Calculated properties

BeSnF4 [C2, monoclinic] by HSE06 -> calculated band gap 5.57 eV
rhombohedral potassium iodate [R3m, rhombohedral] by r2SCAN -> density 3.98 g/cm³, energy above competing phases 8 meV/atom, cohesive energy 3.11 eV/atom [expt.: KIO3 (triclinic, P1): density 3.89 g/cm³]
K2Mg2O3 [P21/c, monoclinic] by the Bethe-Salpeter equation (on r2SCAN's bands, from G0W0's gap) -> calculated photon energy of the first bright exciton (counted from G0W0's gap) 5.17 eV
TaCo2P3 [P-6m2] by r2SCAN -> net magnetic moment 0.00 μB per atom
Cs4Pd3Se2Br6 [C2/m] by r2SCAN+rVV10 -> density 4.76 g/cm³, energy above competing phases 96 meV/atom, cohesive energy 3.25 eV/atom
Mn3As2 [Ibam, orthorhombic] by r2SCAN+rVV10 -> formation energy -0.41 eV per atom
Lu2O2Te [I4/mmm, tetragonal] by r2SCAN -> formation energy -3.15 eV per atom
HgCdGeSe4 [I-4] by r2SCAN+rVV10 -> formation energy -0.42 eV per atom
CsRbPo2O5 [Amm2, orthorhombic] by r2SCAN -> calculated band gap 0.89 eV
KAuTe [P63/mmc, hexagonal] by r2SCAN+rVV10 -> density 6.64 g/cm³, cohesive energy 3.14 eV/atom, states at Fermi level 0.019 per eV per atom
filled skutterudite BaFe4Sb12 by r2SCAN -> volume 23.3 Å³ per atom
CsClF4 [I4/mcm, tetragonal] by HSE06 -> electronic permittivity 2.11, lowest optical vibration at Γ 33 cm⁻¹, highest vibration at Γ, with the longitudinal shift 683 cm⁻¹
ScTiNi2P2 [P21/m, monoclinic] by r2SCAN -> calculated band gap 0.00 eV
GaTeBr [Pnnm, orthorhombic] by r2SCAN+rVV10, averaged at 300 K -> mean hole mass 0.80 mₑ
disodium tin trioxide (Na2SnO3) [C2/m, monoclinic] by r2SCAN -> shear modulus 61.7 GPa, Young's modulus 152 GPa
WMoO6 [Pc, monoclinic] by r2SCAN, of the electrons alone, at long wavelengths -> birefringence 0.370, refractive index 2.373
Pd5InSi [P4/mmm, tetragonal] by PBEsol -> phonon-limited resistivity at 300 K along the best direction 7.51 μΩ cm, ratio of the highest to the lowest resistivity by direction 1.11, phonon-limited resistivity at 77 K by Ziman's formula 1.43 μΩ cm, rise of the phonon-limited resistivity with temperature at 300 K 0.36 % per K, Drude lifetime of the electrons at 300 K 23.3 fs, plasma energy in PBEsol 5.11 eV
Hf3V2Si3C [P63/mcm] by r2SCAN+rVV10 -> formation energy -0.88 eV per atom
(NH4)3Si4H8Cl3 [P2, monoclinic], gap: HSE06, wavelength: 589, thickness: 500 by an independent-particle absorption spectrum (r2SCAN+rVV10, shifted to HSE06's gap) -> calculated height of the onset of absorption above the band gap 0.07 eV, refractive index at 589 nm 1.89, birefringence at 589 nm 0.298
BaCuAu2Te3 [P21/m, monoclinic] by r2SCAN -> density 7.33 g/cm³, cohesive energy 3.32 eV/atom, states at Fermi level 0.088 per eV per atom
Ga2SnSiS6 [P1, triclinic] by HSE06 -> calculated least direct gap 3.68 eV
In2O2(CN2) [P-3m1, trigonal] by r2SCAN -> density 5.74 g/cm³, energy above competing phases 71 meV/atom, cohesive energy 4.79 eV/atom
NaCaHF2 [R-3m] by r2SCAN (remark: without LO-TO splitting) -> highest zone-center phonon frequency 816 cm⁻¹
BaAu4Cd2 [I4/mcm, tetragonal] by r2SCAN -> net magnetic moment 0.00 μB per atom
KBeP [P63/mmc, hexagonal] by HSE06 -> calculated band gap 1.82 eV
KCu4S3 [P4/mmm, tetragonal] by r2SCAN+rVV10, for the best-conducting or the mean polarisation -> energy of the lowest plasmon for the best-conducting or the mean polarisation 1.04 eV
LiCaAuGe [F-43m, cubic] by PBEsol -> formation energy -0.55 eV per atom
γ′-gallium monoselenide [R-3m, rhombohedral] by r2SCAN+D4 -> density-of-states mass of the electrons 0.15 mₑ, electrons' least distance to the next band, among the states near their edge 1.23 eV, electron mass in the lightest direction 0.15 mₑ, electron mass in the heaviest direction 0.18 mₑ, electrons' distance to the next band at their edge 1.29 eV, density-of-states mass of the holes 0.71 mₑ [expt.: GaSe (phase not stated): electron mass 0.3 m_e (along c, direct-gap conduction band minimum)]
YCd2SbO6 [R3, rhombohedral] by r2SCAN -> volume 13.2 Å³ per atom
HoAu3 [Pmmn, orthorhombic] by r2SCAN (remark: 4f moments left out) -> net magnetic moment 0.00 μB per atom
RbK2F7 [C2/m, monoclinic] by r2SCAN+rVV10 -> density 3.14 g/cm³, cohesive energy 2.75 eV/atom
NaZnP [Pnma, orthorhombic] by r2SCAN -> density 3.77 g/cm³, energy above competing phases 27 meV/atom, cohesive energy 2.50 eV/atom